First-principles data

When the (001) surface of ZnSiAs2 (P-4m2) is calculated with r²SCAN+rVV10, the γ_surf is 0.87 J m⁻².
We ran DFT-r2SCAN on the (112) surface of WTc (P42/mmc) and found that its γ_surf is 3.33 J m⁻².
We ran DFT-r2SCAN on the (110) face of strontium scandate (SrSc₂O₄) (Cmcm) and found that its γ_surf is 1.11 J m⁻².
When NiBe₃ (221) (Pm-3m) (without spin polarization) is calculated with DFT-r2SCAN, the γ_surf is 2.40 J m⁻².
When CdZn₂As₂ (112) (P4₂/nmc) is calculated with r²SCAN+rVV10, the γ_surf is 0.61 J m⁻².
When CuCdBS₃ (010) (Cc) is calculated with r²SCAN+rVV10, the γ_surf is 0.74 J m⁻².
We ran DFT-r2SCAN on the (10-10) surface of TaMoCN (P3m1) and found that its γ_surf is 3.20 J m⁻².
We ran DFT-r2SCAN on Nb₅TcNi₂B₆ (001) (Cm) (without spin polarization) and found that its γ_surf is 3.23 J m⁻².
We ran DFT-r2SCAN on the (100) surface of ScTaO4 (Cmmm) and found that its γ_surf is 0.65 J m⁻².
When ZnAl₂SiN₄ (101) (P-42m) is calculated with DFT-r2SCAN, the γ_surf is 2.64 J m⁻².
We ran DFT-r2SCAN on columbite titanium dioxide (120) and found that its γ_surf is 1.17 J m⁻². Measurements on TiO2 (rutile, P42/mnm) find a mean surface energy of 2.2 J/m² (anhydrous surface).
When the (110) face of zinc diarsenide (ZnAs₂) (I4₁22) is calculated with DFT-r2SCAN, the γ_surf is 0.51 J m⁻².
We ran DFT-r2SCAN on Ge₂SeS (10-14) (R3m) and found that its γ_surf is 0.22 J m⁻².
We ran DFT-r2SCAN on Be₇SiN₆ (116) (P-4m2) and found that its γ_surf is 1.99 J m⁻².
When the (11-23) surface of Mg2Sc3AlS8 (R-3m) is calculated with DFT-r2SCAN, the γ_surf is 0.78 J m⁻².
When SrZnBiH (01-11) (P3m1) is calculated with DFT-r2SCAN (remark: may be polar), the γ_surf is 0.71 J m⁻².
We ran DFT-r2SCAN on the (101) surface of Rb2InAlSn4 (P21) and found that its γ_surf is 0.38 J m⁻².
When HfZnGa₂ (111) (P4/mmm) is calculated with DFT-PBEsol, the γ_surf is 1.34 J m⁻².
We ran DFT-r2SCAN on ZnCoRhO₄ (101) (Imma) (without spin polarization) (remark: may be polar) and found that its γ_surf is 2.10 J m⁻².
When Lu₂FeCo₃ (211) (P4₃32) is calculated with DFT-r2SCAN, the γ_surf is 1.97 J m⁻².
When Nb₂VO₄ (010) (Pnnm) is calculated with r²SCAN+U (remark: may be polar), the γ_surf is 1.95 J m⁻².
We ran r²SCAN+rVV10 on GeSiB₅ (101) (C2/m) and found that its γ_surf is 2.60 J m⁻².
We ran DFT-PBEsol on CaLa₃In₂ (111) (P4/mmm) and found that its γ_surf is 0.83 J m⁻².
When the (100) face of lead polonide (PbPo) (Fm-3m) is calculated with r²SCAN+rVV10, the γ_surf is 0.33 J m⁻².
When YBi₇Mo₄O₂₄ (13-1) (P1) is calculated with DFT-r2SCAN, the γ_surf is 0.53 J m⁻².
We ran DFT-r2SCAN on NbO-type tungsten mononitride (110) and found that its γ_surf is 2.46 J m⁻².
When V₂Mo₃H (118) (I-4m2) is calculated with DFT-r2SCAN, the γ_surf is 2.93 J m⁻².
When GaAlTiO₅ (010) (Amm2) is calculated with DFT-r2SCAN, the γ_surf is 1.24 J m⁻².
We ran DFT-r2SCAN on the (102) surface of BePt4S5 (P-4m2) (remark: may be polar) and found that its γ_surf is 1.18 J m⁻².
When the (10-11) surface of AgScSe2 (R-3m) is calculated with DFT-r2SCAN, the γ_surf is 0.40 J m⁻².
When the (10-1) surface of monoclinic tridymite (SiO2) (Cc) is calculated with DFT-r2SCAN (remark: may be polar), the γ_surf is 2.22 J m⁻². In the lab, SiO2 (phase not stated) shows a mean surface energy of 0.287 J/m² (surface free energy in vacuo).
When Mg₄Hg₂CdGa (101) (I4/mcm) is calculated with DFT-r2SCAN, the γ_surf is 0.61 J m⁻².